First-principles data

compound; space group; theory; calculated band gap [eV]
MnCl₂·2H₂O; C2/m; HSE; 5.37